formula  space group  system  theory  remark  surface formation energy [J m⁻²]
Ti2CoAl  R3m  (11-20) surface, 7.1 Å film  EAM (force field)  -  1.44
Au₄CuGa  Cmmm  (010)-oriented surface, 21.7 Å thick film  vdW-DF-C09  doubtful: it includes the strain energy of another functional's geometry  1.33
YCu₃P₂  P-3m1  (11-20)-oriented surface, 7.9 Å thick film  DFT-HSE06  doubtful: it includes the strain energy of another functional's geometry  0.99
Y3Co  Pnma  (001) surface, 15.4 Å film  r2SCAN+rVV10  doubtful: it includes the strain energy of another functional's geometry  1.33
CaLa2HfO6  P21/c  (010) surface, 6.0 Å film  HISS+SOC  doubtful: it includes the strain energy of another functional's geometry  1.14
Sc₂Ga₃AlN₆  C2/m  (100)-oriented surface, 9.1 Å thick film  DFT-PBEsol  -  2.15
Ti₂Cr₂C₃  C2/m  (001)-oriented surface, 9.6 Å thick film  CHGNet 0.3.0 (machine-learned potential)  -  1.30
Hf₂TiC₂  C2/m  (001)-oriented surface, 17.6 Å thick film  r2SCAN+rVV10  doubtful: it includes the strain energy of another functional's geometry  2.42
CsYHgSe3  Cmcm  (110) surface, 12.2 Å film  PET-OMat-S+D3(BJ) (machine-learned potential)  -  0.45
Ag2CuAl4  Imm2  (010) surface, 9.6 Å film  EAM (force field)  -  1.08
MgAg3ZnGa  P21/m  (001) surface, 8.9 Å film  rMS-RPBEl  doubtful: it includes the strain energy of another functional's geometry  0.73
Ti₃Cu₄Al₂  P-3m1  (11-20)-oriented surface, 8.5 Å thick film  DFT-r2SCAN  -  1.83
L12 Pt₃In  -  (111)-oriented surface, 4.6 Å thick film  TM  doubtful: it includes the strain energy of another functional's geometry  1.84
HfCu₄Zn₄  I4/mmm  (110)-oriented surface, 11.9 Å thick film  rev-vdW-DF2  doubtful: it includes the strain energy of another functional's geometry  1.27
Hf₃O  P6₃22  (11-20)-oriented surface, 11.0 Å thick film  DFT-r2SCAN  -  2.60
LiYbCu2P2  P-3m1  (10-10) surface, 10.2 Å film  DFT-HSE06  doubtful: it includes the strain energy of another functional's geometry  1.49
CdSnZn2Te4  I-4  (100) surface, 16.3 Å film  PET-OMat-S (machine-learned potential)  -  0.22
K₂TlPO₄  Imm2  (100)-oriented surface, 8.5 Å thick film  DFT (LDA)  doubtful: it includes the strain energy of another functional's geometry  0.65
C14 Laves phase ScTc₂  P6₃/mmc  (10-10)-oriented surface, 9.0 Å thick film  DFT-HSE06  doubtful: it includes the strain energy of another functional's geometry  2.25
Mg₃Y₂Au₄  P-3m1  (10-10)-oriented surface, 12.3 Å thick film  DFT-HSE06  doubtful: it includes the strain energy of another functional's geometry  1.11
UPt  Cmcm  (001) surface, 9.9 Å film  BEEF-vdW  doubtful: it includes the strain energy of another functional's geometry  1.32
TiRu2Si  Fm-3m  (110) surface, 18.9 Å film  r2SCAN+SOC  -  2.69
TeO₂  Fdd2  (010)-oriented surface, 13.2 Å thick film  MACE-MPA-0 (machine-learned potential)  -  0.46
Sn₂Se₃  R-3c  (0001)-oriented surface, 13.0 Å thick film  DFT-r2SCAN  -  0.01
Ti₂GeN  R-3m  (11-20)-oriented surface, 6.0 Å thick film  DFT-PBEsol  -  2.04
TaPd5Al4  P4/mmm  (101) surface, 5.8 Å film  DFT-r2SCAN  -  1.89
Mn₂TiS₄  C2/m  (010)-oriented surface, 6.6 Å thick film  DFT-HSE06  doubtful: it includes the strain energy of another functional's geometry  0.13
Al₄P₂AsSb  P3m1  (11-20)-oriented surface, 8.0 Å thick film  DFT-r2SCAN  -  0.67
Mg₃IrCu₂  P-3m1  (10-10)-oriented surface, 7.6 Å thick film  DFT (LDA)  doubtful: it includes the strain energy of another functional's geometry  1.48
SrTiO₃  R-3  (10-11)-oriented surface, 4.4 Å thick film  PBEsol+U  doubtful: it includes the strain energy of another functional's geometry  0.88
Mg₃VRh₄  R-3m  (10-10)-oriented surface, 3.7 Å thick film  rev-vdW-DF2  doubtful: it includes the strain energy of another functional's geometry  1.90
Cs₂TlAs  P2₁/m  (010)-oriented surface, 7.5 Å thick film  DFT-r2SCAN  -  0.21